AgPaO3 (space group R-3c) by HSE06 -> calculated band gap 3.9 eV